Crystal; Space group; System; Functional; Remark; Result
Mg2ZnS2Se; I4mm, tetragonal; -; rSCAN; doubtful: it includes the strain energy of another functional's geometry; heat of formation -1.3 eV per atom
NiAgIr3; Cm, monoclinic; -; MACE-MPA-0 (machine-learned potential); -; bulk modulus 234 GPa
Zr3TiSe8; Cmmm, orthorhombic; ε_[010] = +1.5%, uniaxial; GFN1-xTB (tight binding); -; atomic volume 25 Å^3/atom
Pt10CoNi; P2/m, monoclinic; -; EAM (force field); not the ground state; minimum optical phonon frequency ω_min at the Γ point (imaginary modes negative) -45.39 cm^-1
Pd3Si4; R-3m; +2.4% biaxial strain in the (0001) plane, other dimensions held; PET-MAD-S 1.6 (machine-learned potential); -; "strain energy 16.23 meV atom⁻¹; ⟨σ_∥⟩ (tension positive) 6.467 GPa"
Cu2AlBS4; Aem2; -; TASK; -; CBM effective mass 0.47 m_0
Cs2PtF5; P4/mmm, tetragonal; -; r2SCAN; -; heat of formation -2.3 eV per atom
BaVO3; P21/m, monoclinic; -; AM05+U; -; magnetization M 0.2 μB per atom
MnCo3Al2; P-3m1, trigonal; ε_[0001] = -1.5%, uniaxial; AM05; -; magnetization M 0.7 μB per atom
TiRh4Zn2Ge; P4/mmm, tetragonal; -; r2SCAN; -; density of states N(E) averaged over approximately E_F ± 0.2 eV 0.284 states/eV per atom
La2FeAlO6; C2/m, monoclinic; biaxially strained by +3% in the (001) plane, cell otherwise fixed; PBEsol; doubtful; orientationally averaged effective hole mass (harmonic average) 1.730 m_0
Zr3SiP; Cmcm, orthorhombic; -; PBEsol; -; heat of formation -1.0 eV per atom